Relaxed structures from a DFT study of interstitial O near the interface of amorphous Al2O3 on amorphous SiO2

They can include metastable forms and reference structures, such as a clean host or a free molecule. Learned potentials proposed many of the starting structures, and made any amorphous part.

A periodic cell (Al52O149Si35), relaxed in r2SCAN:
236
Lattice="11 0 0 0 11 0 0 0 24.3453" pbc="T T T"
Al 2.402 8.399 0.068
Al 5.37 0.961 0.158
Al 2.505 2.869 0.155
O 2.894 6.271 0.22
Si 7.148 7.349 0.261
O 1.058 1.913 0.428
O 4.213 8.642 0.366
O 4.066 2.104 0.529
Si 8.931 5.1 0.474
Al 6.02 4.737 0.58
O 2.436 10.248 0.664
Al 0.933 0.171 0.81
Al 10.529 2.76 0.918
O 9.454 1.489 1.245
O 7.672 4.298 1.181
O 6.084 6.466 1.171
O 8.117 8.256 1.249
Al 9.871 7.699 1.254
O 9.577 5.983 1.724
O 1.841 7.935 1.69
Al 3.911 9.91 1.681
O 5.167 0.148 1.76
O 2.62 3.647 1.796
Al 2.371 6.26 1.943
O 5.428 4.041 2.06
Al 4.163 2.893 2.202
O 10.905 3.517 2.477
Al 8.497 1.232 2.62
O 10.531 8.456 2.638
O 0.643 10.806 2.553
O 5.795 8.415 2.848
Al 7.418 9.037 2.816
O 7.53 10.777 2.849
Al 5.415 6.723 2.897
Al 1.283 9.118 2.91
Al 7.116 4.055 3.015
O 1.202 5.509 3.047
O 7.058 2.223 3.069
Al 10.278 5.088 3.129
Al 1.518 3.647 3.23
O 3.673 6.395 3.183
O 3.076 9.737 3.222
Al 5.908 0.818 3.312
O 4.381 1.928 3.655
O 8.71 4.346 3.775
O 6.311 5.53 3.906
Al 0.273 0.803 3.956
O 9.587 1.368 4.03
O 1.544 1.993 4.047
O 8.387 8.249 4.056
Al 10.213 7.901 4.344
O 2.785 4 4.444
O 10.19 6.166 4.533
O 0.991 8.469 4.544
O 5.502 10.609 4.563
Al 2.948 5.709 4.763
Al 3.844 10.103 4.76
Al 3.137 2.268 5.024
Al 9.306 2.333 5.498
Al 9.111 5.049 5.524
O 0.211 10.812 5.465
O 2.997 0.439 5.598
O 10.604 3.547 5.602
Al 6.145 5.828 5.715
Al 7.757 8.062 5.706
O 3.541 8.65 5.731
O 4.335 5.637 5.817
O 5.998 7.655 5.907
O 6.599 1.531 5.977
O 7.901 6.281 6.021
Al 1.855 8.245 6.029
Al 6.486 10.847 6.047
O 1.883 6.487 6.136
O 7.954 9.862 6.081
O 8.227 3.553 6.17
O 9.893 8.336 6.181
Al 9.657 10.319 6.446
Al 1.58 0.1 6.568
O 3.464 2.905 6.734
O 9.485 1.119 6.762
Al 6.849 2.889 6.989
Al 4.771 8.302 7.013
O 5.998 4.465 7.059
O 5.533 9.917 7.129
O 9.975 5.493 7.204
Al 10.783 3.949 7.295
Al 4.233 4.544 7.282
O 1.621 9.492 7.364
Al 10.029 7.195 7.554
O 1.219 1.385 7.703
O 1.442 4.218 7.725
Al 1.817 5.924 7.904
O 9.979 10.289 8.226
Al 10.481 1.14 8.336
Al 2.44 2.791 8.278
O 3.524 5.989 8.29
O 0.576 7.141 8.43
O 10.038 2.907 8.523
O 6.156 7.414 8.564
O 3.943 8.867 8.553
O 6.685 2.419 8.674
O 8.754 7.77 8.665
Al 5.541 9.865 8.884
O 4.142 3.764 9.006
Al 2.372 9.439 9.025
O 7.213 10.533 9.106
Al 8.689 9.56 9.234
O 7.798 4.666 9.291
Al 7.607 6.449 9.283
O 4.899 0.383 9.508
Al 5.97 3.855 9.565
Al 8.928 3.376 9.811
O 6.023 8.246 9.816
Al 6.567 1.099 10
O 1.813 2.752 9.953
O 2.39 10.914 9.965
Al 3.693 5.35 10.106
O 1.695 5.51 10.071
O 10.861 0.897 10.182
Al 0.696 6.978 10.23
O 5.566 5.437 10.325
O 8.421 1.658 10.448
O 1.872 8.309 10.37
Al 1.563 1.261 10.852
O 9.104 10.049 10.851
O 5.978 2.716 10.992
O 10.065 4.078 11.011
O 7.706 6.818 11.026
Al 4.057 10.972 11.012
Si 9.517 0.562 11.086
O 10.264 7.371 11.054
Al 1.377 4.023 11.235
O 3.934 6.899 11.17
Al 5.785 7.017 11.27
O 5.884 0.185 11.647
O 3.239 4.218 11.636
Si 2.955 8.103 11.645
O 3.79 9.428 11.78
O 3.08 1.072 12.013
Si 8.993 7.181 12.016
O 7.804 4.024 12.176
O 0.889 2.34 12.257
Si 6.488 3.17 12.482
Si 9.361 4.401 12.474
O 0.907 5.128 12.548
O 9.8 0.885 12.633
O 2.024 7.557 12.842
O 5.99 7.817 12.801
O 9.298 5.913 12.971
O 8.556 8.338 13.039
Si 6.152 0.398 13.236
Si 3.74 4.149 13.194
O 5.37 4.112 13.195
Si 10.691 2.046 13.348
O 6.88 1.857 13.354
Si 3.301 1.211 13.637
O 9.881 3.405 13.611
Si 1.669 6.112 13.551
Si 7.086 8.54 13.728
O 6.927 10.161 13.886
O 4.729 0.569 13.988
O 3.234 2.796 13.955
O 3.095 5.412 13.988
O 2.232 0.325 14.446
O 0.035 1.537 14.825
O 0.693 6.462 14.769
O 7.058 7.911 15.22
Si 1.111 0.612 15.58
O 0.461 10.268 16.147
Si 0 6.55 16.205
O 9.831 5.448 16.445
O 10.332 8.006 16.462
O 1.772 1.401 16.794
Si 6.895 7.928 16.821
O 5.428 7.374 17.237
O 1.17 6.324 17.282
Si 10.748 9.344 17.265
O 7.14 9.488 17.304
O 7.826 6.784 17.492
O 8.169 1.266 17.59
O 1.734 3.788 17.704
Si 8.852 5.569 17.744
O 8.181 4.078 17.963
O 3.222 8.367 17.951
O 9.517 10.095 17.97
Si 1.865 2.253 18.138
Si 8.017 10.664 18.052
Si 1.892 5.288 18.265
O 3.453 5.732 18.261
Si 4.252 7.158 18.296
O 0.707 8.956 18.496
Si 8.016 2.58 18.596
O 3.309 1.99 18.827
O 9.748 6.104 18.994
Si 2.206 8.992 19.036
O 0.759 1.745 19.234
O 6.538 2.324 19.249
O 2.6 10.514 19.311
O 7.349 10.815 19.536
O 1.137 5.295 19.709
O 9.072 2.477 19.846
Si 3.347 0.794 19.922
O 4.75 7.27 19.854
Si 6.364 0.965 20.143
O 4.859 0.406 20.191
Si 10.686 5.776 20.279
O 2.358 8.087 20.371
Si 0.824 1.407 20.839
O 9.77 4.723 21.084
Si 3.693 7.494 21.076
O 2.422 1.268 21.196
Si 9.588 3.157 21.239
O 0.037 0.09 21.331
O 10.987 6.878 21.385
O 0.065 2.595 21.623
O 6.654 1.305 21.665
O 3.4 6.165 21.936
O 4.321 8.607 22.063
O 9.916 8.987 22.196
O 8.533 2.888 22.433
Si 0.015 7.872 22.643
Si 10.15 10.527 22.588
O 8.745 0.295 22.769
Si 7.726 1.539 22.833
O 1.53 8.351 22.95
O 2.507 4.019 23.253
Si 3.45 5.316 23.313
Si 5.085 9.099 23.366
O 5.187 10.669 23.398
O 6.489 8.292 23.512
O 4.983 4.85 23.593
O 8.053 6.171 23.917
O 10.882 10.498 24.011
O 10.51 7.309 24.076
O 6.871 1.749 24.186
O 10.039 4.12 24.278

A periodic cell (Al52O149Si35), relaxed in r2SCAN:
236
Lattice="11 0 0 0 11 0 0 0 24.3453" pbc="T T T"
Al 2.111 8.889 0.006
Al 5.4 1.032 0.101
Al 2.465 2.821 0.092
O 0.92 1.993 0.261
O 3.015 6.077 0.345
Si 7.035 7.435 0.287
O 3.947 8.896 0.284
Si 8.808 5.188 0.45
O 4.09 2.151 0.463
Al 5.919 4.822 0.612
O 2.18 10.58 0.669
Al 0.482 0.371 0.908
Al 10.488 2.876 0.861
O 7.576 4.373 1.178
O 5.98 6.549 1.203
Al 9.822 7.75 1.198
O 8.06 8.315 1.241
O 9.674 1.384 1.283
O 1.772 8.097 1.567
Al 3.7 10.209 1.562
O 5.139 0.214 1.709
O 9.47 6.049 1.696
O 2.527 3.474 1.773
Al 2.337 6.431 1.896
O 5.346 4.1 2.089
Al 4.121 2.898 2.162
O 10.822 3.548 2.451
Al 8.533 1.242 2.604
O 10.487 8.492 2.588
O 0.505 10.886 2.643
Al 7.426 9.066 2.841
O 7.518 10.813 2.788
O 1.14 5.553 2.854
Al 1.206 9.223 2.865
O 7.074 2.261 2.967
Al 7.063 4.11 3.018
Al 5.366 6.772 2.95
O 5.839 8.423 3.019
Al 10.226 5.142 3.055
O 3.011 9.903 3.138
Al 5.928 0.865 3.242
Al 1.47 3.716 3.173
O 3.602 6.537 3.209
O 4.373 1.964 3.636
O 8.658 4.388 3.771
O 6.256 5.565 3.948
Al 0.221 0.909 4.05
O 9.507 1.377 4.082
O 1.506 2.08 4.058
O 8.412 8.326 4.087
Al 10.212 7.928 4.311
O 2.748 4.098 4.385
O 10.208 6.193 4.459
O 0.979 8.523 4.477
Al 3.836 10.27 4.639
O 5.526 10.746 4.582
Al 2.999 5.777 4.764
Al 3.095 2.362 4.993
Al 9.151 5.067 5.491
O 0.247 10.858 5.51
O 3 0.531 5.569
Al 9.109 2.301 5.576
O 10.526 3.466 5.576
O 3.542 8.781 5.57
Al 7.804 8.102 5.747
O 4.358 5.692 5.835
Al 6.18 5.853 5.795
O 6.983 1.593 5.9
O 7.946 6.323 5.945
Al 1.863 8.327 5.947
O 1.921 6.577 6.089
O 7.994 9.896 6.121
Al 6.562 10.931 6.051
O 6.064 7.672 6.21
O 9.943 8.366 6.171
O 8.258 3.671 6.324
Al 9.712 10.344 6.471
Al 1.633 0.145 6.585
O 3.442 2.972 6.695
O 9.517 1.13 6.833
Al 4.7 8.54 6.864
O 10.148 5.555 7.032
Al 6.868 2.921 7.051
O 5.971 4.461 7.089
O 5.558 10.054 7.15
Al 10.763 3.937 7.244
Al 4.21 4.572 7.286
O 1.714 9.512 7.337
Al 10.037 7.203 7.538
O 1.284 1.405 7.737
O 1.419 4.232 7.716
Al 1.775 5.948 7.811
O 10.12 10.318 8.238
Al 2.442 2.837 8.306
O 3.455 5.952 8.303
Al 10.561 1.16 8.358
O 0.569 7.143 8.45
O 4.006 8.78 8.496
O 6.442 2.27 8.621
O 10.114 2.924 8.561
O 8.767 7.96 8.576
O 8.116 5.408 8.731
Al 5.675 9.686 8.928
O 4.061 3.72 9.006
Al 2.445 9.418 9.015
O 7.285 10.519 9.114
Al 8.803 9.66 9.22
Al 7.585 6.932 9.413
O 7.709 4.228 9.466
O 4.942 0.173 9.555
Al 5.848 3.745 9.596
O 6.219 8.046 9.654
Al 9.103 3.233 9.949
Al 6.548 1.02 9.997
O 1.804 2.745 9.991
O 2.42 10.88 9.981
Al 3.652 5.346 10.111
O 10.89 0.912 10.223
O 1.677 5.495 10.179
Al 0.708 6.971 10.242
O 5.536 5.396 10.257
O 1.903 8.297 10.352
O 8.45 1.593 10.459
Al 1.616 1.238 10.88
O 9.188 10.008 10.871
O 6.006 2.65 11.026
Si 9.562 0.524 11.129
O 10.167 4.02 11.117
O 7.749 6.727 11.144
O 3.954 6.904 11.139
O 10.276 7.329 11.092
Al 4.097 10.898 11.061
Al 5.787 7.017 11.208
Al 1.38 3.998 11.289
O 5.919 0.139 11.689
O 3.271 4.2 11.655
Si 2.952 8.069 11.652
O 3.764 9.394 11.861
O 3.149 1.061 12.015
Si 9.036 7.123 12.097
O 7.885 3.952 12.235
O 0.932 2.25 12.323
Si 6.542 3.126 12.507
Si 9.428 4.351 12.574
O 9.802 0.853 12.675
O 0.944 4.997 12.687
O 2.001 7.471 12.802
O 5.994 7.82 12.755
O 9.372 5.866 13.057
O 8.579 8.289 13.102
Si 3.794 4.131 13.204
O 5.424 4.083 13.196
Si 6.185 0.363 13.274
O 6.92 1.817 13.39
Si 10.729 1.978 13.408
Si 3.343 1.198 13.644
Si 1.719 6.053 13.592
O 9.931 3.34 13.702
Si 7.076 8.498 13.728
O 6.951 10.12 13.923
O 4.761 0.548 14.021
O 3.283 2.78 13.971
O 3.177 5.408 14.005
O 2.265 0.297 14.429
O 0.775 6.458 14.815
O 0.046 1.44 14.88
O 6.995 7.846 15.21
Si 1.162 0.53 15.589
O 0.541 10.163 16.136
Si 0.032 6.494 16.224
O 9.859 5.387 16.414
O 10.346 7.939 16.485
O 1.827 1.308 16.809
Si 6.886 7.862 16.814
O 1.178 6.244 17.321
O 5.436 7.306 17.277
Si 10.773 9.288 17.256
O 7.153 9.42 17.299
O 8.157 1.21 17.543
O 7.838 6.716 17.451
O 1.742 3.697 17.73
Si 8.867 5.506 17.704
O 8.194 4.017 17.922
O 3.21 8.277 17.949
O 9.539 10.073 17.915
Si 8.031 10.61 18.018
Si 1.896 2.16 18.153
Si 1.907 5.2 18.287
O 3.467 5.647 18.287
Si 4.25 7.084 18.322
O 0.702 8.923 18.514
Si 8.029 2.521 18.553
O 3.341 1.918 18.845
O 9.763 6.042 18.954
Si 2.208 8.921 19.036
O 0.799 1.61 19.243
O 6.561 2.273 19.23
O 2.647 10.428 19.327
O 7.393 10.77 19.517
O 1.141 5.206 19.725
O 9.105 2.409 19.789
Si 3.386 0.715 19.931
O 4.734 7.218 19.881
Si 6.396 0.913 20.122
O 4.903 0.333 20.18
Si 10.683 5.707 20.247
O 2.327 8.004 20.362
Si 0.871 1.337 20.861
O 9.748 4.667 21.042
Si 3.673 7.476 21.095
O 2.468 1.189 21.213
Si 9.623 3.095 21.177
O 0.094 0.05 21.448
O 10.967 6.815 21.353
O 6.682 1.266 21.645
O 0.112 2.573 21.56
O 3.393 6.197 22.015
O 4.271 8.681 21.997
O 9.861 8.93 22.132
O 8.601 2.804 22.39
Si 10.959 7.817 22.591
Si 10.13 10.435 22.612
O 8.747 0.228 22.786
Si 7.759 1.493 22.8
O 1.45 8.384 22.881
O 2.531 3.978 23.196
Si 3.473 5.274 23.346
Si 4.94 9.212 23.332
O 5.091 10.783 23.324
O 5.031 4.813 23.528
O 6.322 8.4 23.6
O 7.925 6.264 23.909
O 10.455 7.272 24.032
O 10.779 10.303 24.093
O 6.962 1.706 24.186
O 9.886 4.181 24.242

A periodic cell (Al52O149Si35, charge -1, net moment 1 μB), relaxed in r2SCAN:
236
Lattice="11 0 0 0 11 0 0 0 24.3453" pbc="T T T"
Al 5.412 0.983 0.145
Si 7.258 7.445 0.109
Al 2.481 8.682 0.053
Al 2.611 2.962 0.176
O 4.3 8.687 0.228
O 1.154 2.014 0.389
Si 8.988 5.196 0.415
O 3.141 6.159 0.383
O 4.183 2.195 0.502
Al 6.065 4.961 0.645
O 2.586 10.367 0.669
Al 1.082 0.277 0.785
Al 10.632 2.872 0.874
O 8.216 8.441 1.049
O 9.523 1.617 1.144
O 7.727 4.409 1.125
O 6.264 6.652 1.1
Al 9.939 7.81 1.179
O 5.229 0.201 1.74
O 9.628 6.105 1.651
O 2.053 8.044 1.664
O 2.743 3.68 1.84
Al 4.256 9.722 1.785
Al 2.592 6.394 2.034
O 5.512 4.164 2.093
Al 4.298 2.96 2.163
O 0.026 3.622 2.428
Al 8.529 1.336 2.488
O 10.654 8.577 2.523
O 0.745 10.919 2.51
O 5.714 8.674 2.627
Al 7.455 9.161 2.587
O 7.562 10.883 2.733
Al 1.409 9.238 2.849
Al 7.152 4.171 3.021
Al 10.399 5.21 3
O 1.337 5.6 3.008
O 7.118 2.31 3.104
Al 1.631 3.779 3.241
O 3.186 9.823 3.2
Al 5.971 0.875 3.265
O 3.789 6.581 3.425
Al 5.528 7.115 3.54
O 4.463 2.003 3.626
O 8.806 4.457 3.655
O 8.371 8.261 3.767
Al 0.336 0.931 3.894
O 9.618 1.4 3.889
O 1.665 2.077 3.915
O 6.379 5.566 4.058
Al 10.285 8.032 4.219
O 10.242 6.288 4.38
O 1.062 8.566 4.459
O 2.887 4.1 4.599
O 5.519 10.793 4.613
Al 3.874 10.199 4.753
Al 3.167 2.269 4.902
Al 3.091 5.81 4.956
O 6.085 7.801 5.222
Al 9.315 2.355 5.347
Al 9.139 5.18 5.328
O 10.765 3.317 5.419
O 0.229 10.948 5.397
Al 7.935 8.267 5.486
O 2.944 0.465 5.585
O 3.537 8.734 5.653
Al 6.305 5.992 5.879
O 9.797 8.56 5.885
O 7.922 10.055 5.854
O 8.215 3.618 5.954
Al 1.847 8.317 5.967
O 4.38 6.21 6.114
O 8.072 6.49 6.089
O 1.861 6.565 6.143
Al 6.439 10.913 6.162
Al 9.636 10.382 6.301
O 6.386 1.556 6.529
Al 1.516 0.134 6.579
O 9.392 1.19 6.655
O 3.328 2.434 6.705
Al 4.835 8.114 6.744
O 10.148 5.344 6.834
O 5.891 4.482 6.883
Al 6.924 3.079 7.011
Al 10.867 3.788 7.072
O 5.654 9.677 7.083
O 1.551 9.485 7.325
O 1.467 4.154 7.642
O 1.103 1.382 7.735
O 5.973 6.921 7.702
Al 1.601 5.897 7.791
Al 9.427 6.614 7.811
Al 4.789 5.528 7.875
O 9.909 10.381 8.104
Al 10.329 1.186 8.295
Al 2.379 2.762 8.316
O 9.95 2.992 8.385
O 3.889 8.757 8.418
O 3.211 6.021 8.532
O 0.192 6.839 8.486
O 8.44 7.972 8.495
O 7.154 3.099 8.835
O 8.354 5.542 8.844
Al 5.486 9.641 8.847
O 3.916 3.535 8.967
Al 2.334 9.299 8.952
Al 8.672 9.6 9.106
O 7.145 10.489 9.098
Al 7.091 6.891 9.223
Al 8.752 3.888 9.352
O 4.867 0.153 9.615
Al 5.576 3.496 9.596
O 5.441 5.268 9.673
O 5.99 8.266 9.911
O 1.683 2.649 9.972
O 2.265 10.748 9.97
O 10.656 0.889 10.157
Al 3.448 5.235 10.178
Al 0.48 6.815 10.233
O 1.8 8.078 10.248
O 1.52 5.371 10.289
Al 6.515 0.633 10.366
Al 1.387 1.128 10.797
O 9.743 4.051 10.84
O 9.193 9.798 10.754
O 8.116 1.227 10.859
O 5.684 2.403 10.994
Al 3.887 10.755 11.032
Si 9.422 0.325 11.143
O 7.401 6.761 11.12
O 10.069 7.181 11.102
O 3.987 6.709 11.239
Al 1.244 3.858 11.305
Al 5.691 7.486 11.444
Si 2.827 7.847 11.552
O 3.139 4.078 11.659
O 3.672 9.166 11.735
O 5.712 10.884 11.848
O 2.944 0.872 12.04
O 7.47 3.922 11.955
Si 8.774 7.023 12.029
O 0.755 2.232 12.219
Si 9.036 4.221 12.295
Si 6.276 2.988 12.432
O 9.931 0.521 12.678
O 0.731 4.822 12.717
O 1.85 7.28 12.694
O 9.02 5.692 12.935
O 5.862 7.961 13.084
O 8.472 8.217 13.085
Si 3.599 4.008 13.23
O 5.217 3.967 13.18
Si 10.55 1.896 13.289
Si 6.014 0.262 13.4
O 6.672 1.755 13.396
O 9.506 3.111 13.351
Si 1.507 5.92 13.567
Si 3.154 1.048 13.658
Si 7.107 8.545 13.909
O 3.102 2.638 13.958
O 2.957 5.27 14.022
O 4.564 0.399 14.111
O 6.958 10.172 14.099
O 2.029 0.21 14.443
O 10.952 1.65 14.829
O 0.609 6.443 14.785
O 7.206 7.899 15.382
Si 0.96 0.642 15.581
Si 10.978 6.547 16.248
O 0.211 10.373 16.192
O 9.8 5.464 16.51
O 10.338 8.01 16.525
O 1.748 1.378 16.757
Si 6.931 7.915 16.964
O 5.455 7.314 17.247
O 1.172 6.302 17.297
Si 10.705 9.356 17.335
O 7.105 9.481 17.462
O 8.223 1.232 17.707
O 1.742 3.763 17.669
O 7.845 6.791 17.688
Si 8.882 5.569 17.852
O 3.253 8.315 17.922
Si 1.883 2.228 18.102
O 8.235 4.069 18.052
O 3.47 5.681 18.234
O 9.484 9.996 18.157
Si 8.017 10.642 18.201
Si 1.907 5.252 18.259
Si 4.268 7.102 18.296
O 0.779 9.018 18.475
Si 8.075 2.573 18.688
O 3.335 1.963 18.773
Si 2.276 8.982 19.016
O 9.828 6.098 19.062
O 0.785 1.73 19.206
O 6.588 2.351 19.32
O 2.739 10.483 19.289
O 1.189 5.231 19.721
O 7.365 10.837 19.68
O 4.771 7.21 19.843
Si 3.399 0.803 19.91
O 9.126 2.481 19.937
O 4.902 0.499 20.283
Si 6.41 1.026 20.261
Si 10.769 5.754 20.34
O 2.401 8.063 20.34
Si 0.866 1.431 20.819
Si 3.749 7.527 21.082
O 2.455 1.265 21.162
O 9.816 4.739 21.154
O 0.039 0.143 21.296
Si 9.672 3.168 21.32
O 0.137 6.861 21.416
O 0.183 2.652 21.613
O 6.736 1.413 21.758
O 4.409 8.741 21.912
O 3.501 6.27 22.041
O 10.067 8.996 22.183
O 8.692 2.835 22.551
Si 0.185 7.903 22.638
Si 10.235 10.541 22.59
O 8.787 0.223 22.792
Si 7.83 1.514 22.935
O 1.696 8.421 22.907
O 2.641 4.069 23.236
Si 5.17 9.17 23.245
O 6.578 8.362 23.337
O 5.268 10.739 23.327
Si 3.605 5.35 23.382
O 5.147 4.872 23.564
O 8.226 6.293 23.796
O 0.033 10.578 23.976
O 10.721 7.384 24.083
O 6.989 1.67 24.294
O 10.132 4.236 24.25

A periodic cell (Al52O149Si35, charge -1, net moment 1 μB), relaxed in r2SCAN:
236
Lattice="11 0 0 0 11 0 0 0 24.3453" pbc="T T T"
Al 2.386 8.692 0.092
Al 5.395 0.928 0.213
Al 2.547 2.852 0.168
O 3.016 6.062 0.33
Si 7.158 7.338 0.257
O 4.203 8.619 0.327
O 1.068 1.933 0.414
O 4.102 2.082 0.541
Si 8.943 5.104 0.486
Al 6.029 4.74 0.603
O 2.549 10.353 0.738
Al 1.018 0.214 0.874
Al 10.556 2.78 0.935
O 7.686 4.3 1.185
O 6.118 6.473 1.213
O 8.126 8.283 1.214
O 9.472 1.513 1.251
Al 9.889 7.714 1.26
O 1.868 7.975 1.636
O 9.586 6 1.726
O 5.231 0.158 1.825
O 2.629 3.561 1.83
Al 2.405 6.309 1.942
Al 4.224 9.695 1.866
O 5.436 4.008 2.055
Al 4.184 2.849 2.219
O 10.931 3.539 2.49
Al 8.515 1.261 2.628
O 10.566 8.472 2.633
O 5.699 8.554 2.626
O 0.699 10.824 2.596
Al 7.415 9.088 2.754
Al 5.416 6.796 2.949
Al 1.338 9.127 2.924
O 7.565 10.803 2.88
Al 7.109 4.067 3.019
O 1.239 5.536 3.045
O 7.079 2.241 3.103
Al 10.288 5.101 3.132
O 3.677 6.484 3.219
Al 1.548 3.672 3.251
O 3.13 9.676 3.265
Al 5.929 0.85 3.405
O 4.401 1.94 3.709
O 8.707 4.374 3.755
O 6.282 5.528 3.877
Al 0.299 0.816 3.992
O 9.617 1.382 4.023
O 8.365 8.229 3.956
O 1.553 2.026 4.094
Al 10.225 7.908 4.336
O 2.821 4.044 4.461
O 10.187 6.175 4.525
O 1.002 8.474 4.548
O 5.491 10.565 4.573
Al 2.926 5.764 4.784
Al 3.834 10.077 4.832
Al 3.137 2.289 5.053
Al 9.306 2.323 5.495
Al 9.073 5.055 5.505
O 5.948 7.718 5.484
O 0.213 10.81 5.481
O 2.992 0.44 5.633
O 10.589 3.543 5.595
Al 7.71 8.068 5.596
Al 6.112 5.856 5.691
O 3.514 8.621 5.776
O 6.564 1.471 5.938
O 4.289 5.793 5.883
O 7.862 6.308 5.968
O 7.963 9.849 6.002
O 8.2 3.528 6.131
O 1.81 6.482 6.142
Al 1.827 8.241 6.062
Al 6.473 10.782 6.072
O 9.878 8.327 6.157
Al 9.645 10.295 6.445
Al 1.568 0.098 6.599
O 9.457 1.102 6.749
O 3.405 2.939 6.752
Al 6.806 2.854 6.931
O 5.922 4.38 6.863
Al 4.84 8.127 6.948
O 5.59 9.762 7.125
O 9.908 5.486 7.17
Al 10.712 3.95 7.29
Al 4.209 4.589 7.292
O 1.601 9.491 7.385
Al 9.9 7.182 7.562
O 1.174 1.393 7.707
O 1.359 4.217 7.744
Al 1.721 5.923 7.904
O 6.053 7.05 7.902
O 9.943 10.277 8.224
Al 10.427 1.137 8.335
Al 2.369 2.804 8.26
O 3.412 5.975 8.309
O 0.47 7.13 8.426
O 9.97 2.907 8.511
O 3.95 8.781 8.548
O 6.629 2.416 8.626
O 8.619 7.787 8.642
Al 5.561 9.706 8.9
O 4.17 3.807 9.001
Al 2.408 9.414 9.013
O 7.2 10.542 9.056
Al 8.64 9.54 9.233
O 7.699 4.702 9.257
Al 7.247 6.592 9.256
O 4.893 0.278 9.471
Al 5.976 3.888 9.549
Al 8.858 3.435 9.784
O 6.137 8.203 9.839
Al 6.529 1.075 9.924
O 1.805 2.756 9.949
O 2.374 10.905 9.944
Al 3.68 5.387 10.084
O 1.621 5.525 10.098
O 10.829 0.902 10.17
O 5.563 5.536 10.244
Al 0.631 6.999 10.216
O 8.38 1.676 10.415
O 1.839 8.305 10.353
Al 1.542 1.251 10.827
O 9.054 10.067 10.843
O 5.954 2.733 10.964
O 10.034 4.089 10.99
Al 4.043 10.95 10.985
Si 9.468 0.58 11.06
O 7.668 6.776 11.062
O 10.225 7.407 11.068
Al 1.354 4.035 11.221
O 3.908 6.913 11.186
Al 5.759 7.115 11.278
O 5.851 0.192 11.633
O 3.23 4.243 11.609
Si 2.904 8.102 11.64
O 3.725 9.433 11.801
O 3.071 1.073 11.983
Si 8.945 7.17 12.007
O 0.867 2.321 12.242
O 7.789 4.027 12.163
Si 6.472 3.173 12.451
Si 9.345 4.409 12.458
O 9.751 0.897 12.611
O 0.892 5.074 12.59
O 1.966 7.541 12.829
O 5.938 7.844 12.853
O 9.3 5.914 12.975
O 8.525 8.329 13.048
Si 6.131 0.407 13.216
O 5.359 4.119 13.172
Si 3.732 4.164 13.164
O 6.859 1.866 13.334
Si 10.661 2.042 13.322
Si 1.654 6.095 13.55
Si 3.288 1.224 13.602
O 9.859 3.403 13.596
Si 7.066 8.557 13.74
O 3.218 2.809 13.921
O 6.913 10.182 13.889
O 4.711 0.584 13.979
O 3.097 5.424 13.975
O 2.222 0.346 14.431
O 0 1.519 14.803
O 0.708 6.446 14.795
O 7.058 7.938 15.243
Si 1.095 0.617 15.555
O 0.474 10.259 16.132
Si 0.019 6.542 16.226
O 9.849 5.444 16.48
O 10.355 7.999 16.488
O 1.731 1.408 16.786
Si 6.907 7.938 16.84
O 1.183 6.317 17.313
O 5.448 7.369 17.273
Si 10.773 9.349 17.266
O 7.154 9.496 17.331
O 7.848 6.797 17.51
O 8.187 1.279 17.616
O 1.754 3.776 17.736
Si 8.869 5.581 17.774
O 8.194 4.091 18.002
O 3.243 8.358 17.977
O 9.541 10.107 17.965
Si 1.876 2.232 18.14
Si 8.041 10.671 18.064
Si 1.905 5.278 18.291
O 3.467 5.721 18.281
Si 4.269 7.145 18.325
O 0.735 8.983 18.503
Si 8.046 2.589 18.63
O 3.333 1.943 18.791
O 9.761 6.119 19.027
Si 2.227 8.977 19.066
O 0.791 1.724 19.258
O 6.58 2.329 19.305
O 2.644 10.484 19.383
O 7.388 10.812 19.553
O 1.144 5.282 19.733
Si 3.387 0.793 19.935
O 9.116 2.486 19.866
O 4.759 7.243 19.884
O 4.901 0.426 20.217
Si 6.413 0.958 20.183
Si 10.7 5.78 20.309
O 2.361 8.042 20.382
Si 0.876 1.434 20.872
O 9.772 4.737 21.114
Si 3.704 7.483 21.109
O 2.479 1.311 21.201
Si 9.617 3.166 21.267
O 0.119 0.123 21.416
O 0.019 6.883 21.41
O 0.11 2.635 21.627
O 6.735 1.246 21.703
O 3.435 6.18 22.007
O 4.333 8.658 22.024
O 9.987 9.013 22.225
O 8.568 2.872 22.458
Si 0.065 7.876 22.67
Si 10.235 10.538 22.664
O 8.834 0.303 22.862
Si 7.778 1.519 22.89
O 1.582 8.359 22.973
O 2.613 3.944 23.212
Si 3.531 5.26 23.347
Si 5.097 9.085 23.352
O 5.261 10.646 23.431
O 5.092 4.829 23.544
O 6.48 8.24 23.486
O 8.076 6.173 23.919
O 10.538 7.313 24.087
O 10.986 10.466 24.082
O 6.903 1.719 24.225
O 10.059 4.134 24.288
